r2SCAN with semicore states gives a Zn atom (bonded to 4 O at 1.96 to 2.00 Å) in low-density a-InGaZnO4 (ρ = 5.53 g/cm³) (undefected host, quenched structure no. 4) (remark: such values missed their lab check; a learned potential made the glass) a nuclear quadrupole coupling constant C_Q of ⁶⁷Zn of 21.1 MHz.